Calculations on rhombohedral CaHf₂Zn₉ [#166] with r2SCAN yield a product of resistivity and electron mean free path along the least favourable axis of 19.0 ×10⁻¹⁶ Ω m² and a current spin polarisation P of -12 %.
Calculations on Na2MgZnBi2 [Ibam] with r2SCAN+rVV10 yield a V/N of 26.8 Å3/atom.